Simulation summary

Compound; Space group; Theory; Result
MnFe3; R-3m; MEAM (force field); "shear modulus (Hill average) 80.08 GPa; Young's modulus (Hill average) 206.8 GPa; elastic constant C11 296.2 GPa; elastic constant C12 109.2 GPa; elastic constant C13 88.06 GPa; elastic constant C33 322.6 GPa"
GeSi5; P3m1; DFT-PBEsol; "shear modulus (Hill average) 60.41 GPa; Young's modulus (Hill average) 148.0 GPa; elastic constant C11 178.1 GPa; elastic constant C12 50.37 GPa; elastic constant C13 40.98 GPa"